First-principles data

When the reaction CoCp(CO)2* → CoCp(CO)* + CO* on Co/Si-terminated CoSi(100) precovered with 5.1 CH3 per nm² (cell cross-section 1.56 nm^2) is calculated with rev-vdW-DF2, the TS Co···C distance (bond cleavage) is 2.97 angstrom, the abs(ν_imag) at the TS, rigid slab is 158 cm⁻¹, the net Bader charge of the adsorbate at the transition state is -0.57 e and the ZPE difference between transition state and initial state is -0.08 eV.